First-principles data

amorphous indium tin zinc oxide (In:Sn:Zn = 1:1:1 in atomic ratio) with interstitial hydrogen, sample #4, 150 atoms by r²SCAN (remark: a learned potential made the glass; not checked against measurements) -> site-averaged energy over all O sites above the lowest-energy form found, q = +1 0.89 eV, std. dev. of E over all O sites, charge state +1 0.42 eV
Ga-Zn-O in the amorphous phase (Ga:Zn at. ratio 1:1), Ga atom (bonded to 4 O at 1.81 to 1.90 Å) (the lower in coupling of 2 such), defect-free, melt-quenched sample 4 by r²SCAN (remark: such values missed their lab check; a learned potential made the glass) -> ⁷¹Ga QCC (C_Q) 15.1 MHz, quadrupolar asymmetry parameter ηQ 0.55
NiSi2 (space group Fm-3m), randomly placed Al atoms on Si sites, 2.9 per 100 lattice sites, or 4% of the Si sites by PBEsol -> RMS atomic displacement from lattice sites 0.03 Å, ε_max, largest principal strain against the volume-matched perfect crystal, in any cell, ±2 pp 0.5 %
W(110) surface carrying 4.7 adsorbed sulfur atoms per nm², with no termination before adsorption, periodic surface cell, 0.85 nm² in area by rev-vdW-DF2//r2SCAN+rVV10 (remark: r2SCAN+rVV10 missed its lab check on level shifts) -> work function (WF) 5.05 eV, work function change upon surface modification 0.05 eV
the reaction SiH2I2* → SiH2I* + I* on Si-terminated PtSi(011) (axes b < a < c) precovered with 15.8 Si per nm², 1.58 nm² cell by RPBE//rev-vdW-DF2 (remark: not checked against measurements; the surface itself rearranges; the layer rearranges into a lower form than its reference; the search may have missed a lower arrangement of the layer) -> reaction energy E_rxn, non-interacting separate adsorbates -1.38 eV
hexagonal NbB2 (space group P6/mmm, hexagonal), Na diffusing interstitially by r²SCAN (remark: not checked against measurements; the ideal crystal is unstable in this method) -> migration energy in the (001) plane 0.85 eV, 3D migration barrier 1.54 eV, highest saddle-point energy along the Na diffusion path relative to bulk Na 12.29 eV, relative energy of the true interstitial configuration, referenced to the most stable configuration with the atom on a host site 0.49 eV, migration barrier for purely interstitial diffusion, without occupying a host lattice site 0.36 eV
trigonal Pt2Al3 (space group P-3m1, trigonal), unsupported (0001) film with a thickness of 2.08 nm, made, atomic layers: 20, termination: Al on Pt (both surfaces), as-cut outer layer spacing: 0.97 Å by RPBE on rescaled r2SCAN geometries -> electronic density of states at the Fermi energy, N(EF) 0.185 states/(eV atom)
a single Fe adatom on Ru(0001), with a full layer of H in fcc hollows by r2SCAN+rVV10 (remark: this method missed its lab check on barriers) -> minimum activation energy for surface diffusion by hopping 0.483 eV
amorphous 1:3:6 indium-gallium-zinc oxide, Ga atom (with a share of the trapped electrons; neighbours O at 1.88, 1.92 and 1.93 Å; nearest metal Zn at 2.51 Å; 1.66 Å from the defect) at an O vacancy holding one H (charge -1; as H on metal; the missing O was bonded to 1 In, 1 Ga and 2 Zn; nearest metals Zn at 1.5 Å, Ga at 1.7 Å, Zn at 2.0 Å, In at 2.6 Å and Ga at 3.5 Å) by r²SCAN (remark: a learned potential made the glass; metals trap two of the electrons, and in HSE06 such forms are almost never as stable as charge +1) -> change in s-orbital occupation in the atomic sphere relative to the same atom in the defect-free structure 0.09
the reaction CH3OH* → CH3O* + H* on Rh(111) precovered with 1.9 acac per nm², 1.57 nm² cell, acac: acetylacetonate by RPBE//rev-vdW-DF2 (remark: the barrier may be too high, as the path starts above the reactants' lowest state; the clean surface's cell may differ in width) -> TS energy shift, covered minus clean surface, gas-referenced 0.31 eV
zincblende GaP, native Ga interstitial, net spin moment: 1 μB for charge 0, 0 μB for charge -1 by HISS (remark: one charge is never the lowest (negative U); the carrier changes its orbital on the way; such barriers missed their lab check, and real ones can be far lower) -> ΔEb for electron capture, q = 0 (classical, from potential energy curves along the configuration coordinate) 0.07 eV, Marcus barrier for electron capture in charge state 0 0.08 eV, Marcus barrier for hole capture in charge state -1 2.14 eV
reaction MoH2(EtCp)2* → MoH2(cyclo[C(CH2CH2)CHCHCHCH])(EtCp)* + H* on Mo(110) by optB88-vdW//rev-vdW-DF2 (remark: the same calculation in rev-vdW-DF2 missed its lab check; an adsorbate's ring lies on the surface, and has nearly left its metal; it probably has a faster way to split) -> Ea from the adsorbed reactant 0.79 eV
hafnon (HfSiO4), vanadium incorporated on the Hf sublattice, minimum-energy configuration at every charge state by r²SCAN (remark: not checked against measurements) -> charge-state transition level (-/2-) referenced to the VBM 4.44 eV, pressure coefficient of ε(-1/-2) − EV 45 meV/GPa, pressure dependence of the (-1/-2) level depth below EC, d(EC − ET)/dP -20 meV/GPa
polar orthorhombic HfO2 (space group Pca2_1, orthorhombic), Zr–vacancy defect pair (Zr(Hf)–V(O)), charge +1, spin 1/2, on the O site with 3 Hf at a mean 2.10 Å, about C1 symmetry, nucleus: O with 4 Hf at 2.09 to 2.34 Å, 4.46 Å from the atom with the most spin by PBEsol on HSE06 geometries (remark: the electron may be partly the host's own) -> ¹⁷O hyperfine coupling (Axx + Ayy + Azz)/3 -11.0 MHz, uniaxial hyperfine constant b of the oxygen-17 nucleus (A∥ = a + 2b) -3.77 MHz, local spin population from Voronoi analysis 0.062 electrons
arsenic vacancy near the interface between HfO2 and Ga-terminated GaAs(001), 1.8 Å deep in GaAs, measured from interface 1 (upper cation-terminated (001) face of GaAs against HfO2), 4 Ga neighbours by TASK (remark: one site in one model; one charge is only metastable; the defect moves or rebonds away from this site; not converged with the cell's size; the same calculation in HSE06 missed its lab check) -> energy of the -3/-4 transition level relative to the valence-band edge of GaAs 2.63 eV
In-substituted polar orthorhombic ZrO2 with In on 6.25% of cation sites and 1.56% of the O sites vacant to compensate it, (001) film, 0% biaxial strain, Zr30In2O63 SQS cell, homogeneous polarization switching via the tetragonal phase by LDA (remark: not checked against measurements) -> activation barrier for ferroelectric switching 29.0 meV per formula unit, energy of the switched state relative to the initial state, with the dopant sites unchanged 1.3 meV per formula unit, Ps = ΔP/2 along the c axis 51.9 μC/cm²
single Si vacancy in the near-interface region of HfO2 on (001)-oriented Si, in Si, 1.7 Å from interface 1 (upper Si(001) face in contact with HfO2), site coordinated by 4 Si by HSE06 (remark: one site in one model; one charge is only metastable; the defect moves or rebonds away from this site; includes a wider rearrangement of the stack; the carrier is trapped on other atoms nearby; this method missed its lab check; includes rebonding) -> energy gained by relaxing the defect in charge state -1 from the geometry of charge state -2 0.47 eV, configuration coordinate displacement ΔQ for the -1/-2 transition 22.2 amu^½ Å
amorphous 2:1:2 indium-gallium-zinc oxide, O atom (bonded to 3 In and 1 Zn; 3.07 Å from the defect) at an O vacancy (charge +2; the missing O was bonded to 2 In and 1 Zn; nearest metals In at 2.2 Å, In at 2.3 Å, Zn at 2.5 Å, Zn at 2.9 Å and Ga at 3.5 Å) by r²SCAN (remark: such values missed their lab check; a learned potential made the glass) -> nuclear quadrupole coupling constant C_Q of ¹⁷O -1.10 MHz, quadrupolar asymmetry parameter ηQ 0.33
Si-N cleavage reaction in silicon nitride wet etching by aqueous HF2⁻ (model cluster Si(NH2)3-NH2), 4 additional explicit H₂O, etchant at 1 mol L⁻¹, associative reaction path by ωB97M-V/C-PCM//B3LYP-D4 (remark: this method missed its lab check) -> ΔGRC relative to isolated reactants (T = 25 °C) 28.4 kJ/mol, Gibbs free energy change at 25 °C from the separated reactants to transition state 1 (Si-F bond-forming step) 51.3 kJ/mol, free energy of the adduct intermediate relative to the isolated reactants at 25 °C -12.3 kJ/mol, ΔG‡(TS2) with respect to the separated reactants for Si–N bond scission at 25 °C 9.0 kJ/mol, G_rel of the product complex (25 °C, reference: infinitely separated reactants) -64.6 kJ/mol
Sr-substituted polar orthorhombic Hf0.25Zr0.75O2 with Sr on 6.25% of cation sites and 3.12% of the O sites vacant to compensate it, zero pressure, single Zr23Hf7Sr2O62 SQS realization, lowest switching path found with all atoms free to move independently, 32 f.u. by r2SCAN+rVV10 (remark: not checked against measurements) -> activation barrier for ferroelectric switching 22.8 meV per formula unit
coherently strained Si0.5Ge0.5 on (001) silicon, Ge atom (bonded to 3 Si at 2.40 to 2.66 Å and 1 Ge at 2.45 Å; 2.1 Å from the defect's centre; 6.6 Å into the Si0.5Ge0.5 from the interface) at a Ge vacancy (charge -2; 7.8 Å into the Si0.5Ge0.5 from the interface) in a stack by PBEsol ΔSCF on HSE06 geometries (remark: atoms' shifts narrowly missed their lab check; one small model of the interface) -> Ge 2p binding energy shift referenced to the average in the interior of defect-free Si0.5Ge0.5 -0.76 eV, initial-state (IS) core-level shift ΔEIS of Ge 2p, with the mean binding energy inside the defect-free Si0.5Ge0.5 taken as zero -0.67 eV, screening contribution to the Ge 2p core-level shift, referenced to the average inside the Si0.5Ge0.5 without the defect -0.09 eV
cleavage of the Si-N bond in Si(NHSiH3)2(NH2)-NH2 (Si3N4 cluster model) by aqueous HF in the presence of HCl, reactants plus 3 explicit H2O, preformed etchant complex conc. 1 M, associative mechanism by LC-ωPBE-D3(BJ)/SMD//B3LYP-D4 (remark: this method missed its lab check; the change with temperature is unreliable; ωB97M-V's Si-N barriers are far below those from measured etch rates) -> log10 of the pseudo-first-order Eyring rate constant per bond in s⁻¹ at 80 °C and 1 mol/L preassociated etchant 4.1
P21/c monoclinic phase of Hf0.75Zr0.25O2 with Ti dopants occupying 3.12% of cation sites, fully relaxed Hf23Zr8TiO64 supercell, one special quasi-random structure by r2SCAN+rVV10 -> average Born effective charge of Ti 5.09 e, average Born effective charge of Hf 5.17 e, average Born effective charge of Zr 5.25 e, average Born effective charge of O -2.60 e
clean (11-20) surface of the 4H polytype of SiC, Si atom (in SiH3; bonded to 3 H, and to C of the surface) of reacted SiH4 (split into SiH3 (on C) and H (on Si)), adsorbed at an areal density of 0.93/nm² by r2SCAN ΔSCF on r2SCAN+rVV10 geometries (remark: not checked against measurements; other products may be lower) -> Si 2p3/2 BE shift from Si with 4 bonded H neighbors in SiH4 vapor -0.60 eV, Si 2p3/2 initial-state shift vs. Si bound to 4 H in SiH4(g) 1.96 eV, final-state term of ΔBE(Si 2p3/2) vs. gas-phase SiH4 (reference Si bonded to 4 H) -2.56 eV